Within HSE06, CsCl-type caesium hydride is found to have a calculated smallest direct band-gap energy E_g,dir of 3.66 eV. When CsH (Fm-3m) is measured, the band gap is 4.4 eV (at zero pressure). Within r2SCAN, BiHg2F7 [Cm] is found to have a calculated smallest direct band-gap energy E_g,dir of 3.22 eV.